Simulation summary

Task: estimate the PBEsol result for boron antimonide in P42/mnm, #136.
Answer: electron band mass 0.36 m_e

Q: What does PBEsol+DMFT give for Lu2Ni2Zn in Immm, #71?
A: The computed E_gap is 0.00 eV.

Task: estimate the PBEsol result for CuLi2S4Sb in Pc, #7.
Answer: computed E_gap 0.95 eV

Q: What does HSE03 give for CoIrNi2Si8 in R-3m, #166 (under an applied pressure of 6 GPa)?
A: The density of states within about 0.4 eV of the Fermi energy is 0.153 states/eV per atom.

Q: What does r2SCAN give for Co4FeNi12Pt in P-1, #2 (ε_[100] = +2%, uniaxial)?
A: The volume per atom is 11.1 Å^3/atom.

Q: What does r2SCAN-L give for MnFe2Co in I4/mmm?
A: The magnetization M is 1.27 μB/atom.

Q: What does r2SCAN+D3(BJ) give for S8SnVW2 in Imm2, #44 ((010) biaxial strain, ε = -2.25%)?
A: The magnetization M is 0.11 μB/atom.

Task: estimate the PET-OMAD-S (machine-learned potential) result for Ge3La4Se3Y2 in Cm, #8 (remark: without LO-TO splitting).
Answer: highest optical phonon frequency at Γ 169 cm-1